First-principles data

## Na3Mn2S4 [C2/c]
a learned potential, which relaxed it where DFT didn't results
volume from machine-learning force field relaxation without DFT refinement: 21.27 A^3/atom
energy of formation from structural optimisation using only a machine-learning force field: -1.136 eV/atom
ΔE_hull from MLFF-only structural relaxation: 40 meV/atom

## dimanganese trioxide [C2/m]
a learned potential, which relaxed it where DFT didn't results
volume from machine-learning force field relaxation without DFT refinement: 10.69 A^3/atom
energy of formation from structural optimisation using only a machine-learning force field: -1.947 eV/atom
ΔE_hull from MLFF-only structural relaxation: 92 meV/atom

## HfFeCo4Ge2 [R-3m]
the learned potential PET-OMATPES, at its own relaxed structure and not DFT's results
volume from machine-learning force field relaxation without DFT refinement: 12.54 A^3/atom
energy of formation from structural optimisation using only a machine-learning force field: -0.298 eV/atom
ΔE_hull from MLFF-only structural relaxation: 69 meV/atom

## CsZnSb2 [I4/mmm]
the learned potential PET-MAD, at its own relaxed structure and not DFT's results
volume from machine-learning force field relaxation without DFT refinement: 34.47 A^3/atom
energy of formation from structural optimisation using only a machine-learning force field: -0.349 eV/atom
ΔE_hull from MLFF-only structural relaxation: 57 meV/atom

## Sr3CoWO8 [Cm]
a learned potential, which relaxed it where DFT didn't results
volume from machine-learning force field relaxation without DFT refinement: 14.57 A^3/atom
energy of formation from structural optimisation using only a machine-learning force field: -2.479 eV/atom
ΔE_hull from MLFF-only structural relaxation: 132 meV/atom

## LuNbCo2As2 [Pmn21]
a learned potential, which relaxed it where DFT didn't results
volume from machine-learning force field relaxation without DFT refinement: 14.79 A^3/atom
energy of formation from structural optimisation using only a machine-learning force field: -0.769 eV/atom
ΔE_hull from MLFF-only structural relaxation: 92 meV/atom

## Cu2VO4 [Fd-3m]
a learned potential, which relaxed it where DFT didn't results
volume from machine-learning force field relaxation without DFT refinement: 10.24 A^3/atom
energy of formation from structural optimisation using only a machine-learning force field: -1.466 eV/atom
ΔE_hull from MLFF-only structural relaxation: 61 meV/atom

## TlAlTe2 [I4/mcm]
a learned potential, which relaxed it where DFT didn't results
volume from machine-learning force field relaxation without DFT refinement: 29.83 A^3/atom
energy of formation from structural optimisation using only a machine-learning force field: -0.544 eV/atom
ΔE_hull from MLFF-only structural relaxation: -89 meV/atom

## Rb2ReO4 [P-42m]
a learned potential, which relaxed it where DFT didn't results
volume from machine-learning force field relaxation without DFT refinement: 26.17 A^3/atom
energy of formation from structural optimisation using only a machine-learning force field: -1.755 eV/atom
ΔE_hull from MLFF-only structural relaxation: 129 meV/atom

## TmMg5Tl2Pb [Amm2]
a learned potential, which relaxed it where DFT didn't results
volume from machine-learning force field relaxation without DFT refinement: 23.77 A^3/atom
energy of formation from structural optimisation using only a machine-learning force field: -0.200 eV/atom
ΔE_hull from MLFF-only structural relaxation: 30 meV/atom

## GdO3H4Cl [P2_1]
a learned potential, which relaxed it where DFT didn't results
volume from machine-learning force field relaxation without DFT refinement: 11.46 A^3/atom
energy of formation from structural optimisation using only a machine-learning force field: -1.880 eV/atom
ΔE_hull from MLFF-only structural relaxation: 50 meV/atom

## Sr5Re2O12 [P1]
a learned potential, which relaxed it where DFT didn't results
volume from machine-learning force field relaxation without DFT refinement: 15.10 A^3/atom
energy of formation from structural optimisation using only a machine-learning force field: -2.574 eV/atom
ΔE_hull from MLFF-only structural relaxation: 15 meV/atom

## Ag2CuFe2O6 [C2]
a learned potential, which relaxed it where DFT didn't results
volume from machine-learning force field relaxation without DFT refinement: 12.39 A^3/atom
energy of formation from structural optimisation using only a machine-learning force field: -0.856 eV/atom
ΔE_hull from MLFF-only structural relaxation: 132 meV/atom

## RbTaNiAs2 [I-4m2]
a learned potential, which relaxed it where DFT didn't results
volume from machine-learning force field relaxation without DFT refinement: 22.80 A^3/atom
energy of formation from structural optimisation using only a machine-learning force field: -0.541 eV/atom
ΔE_hull from MLFF-only structural relaxation: -1 meV/atom

## GdRh3Pt3Si3 [P-6m2]
a learned potential, which relaxed it where DFT didn't results
volume from machine-learning force field relaxation without DFT refinement: 15.24 A^3/atom
energy of formation from structural optimisation using only a machine-learning force field: -0.803 eV/atom
ΔE_hull from MLFF-only structural relaxation: 146 meV/atom

## Na2NiIO6 [R3]
a learned potential, which relaxed it where DFT didn't results
volume from machine-learning force field relaxation without DFT refinement: 11.80 A^3/atom
energy of formation from structural optimisation using only a machine-learning force field: -1.103 eV/atom
ΔE_hull from MLFF-only structural relaxation: 2 meV/atom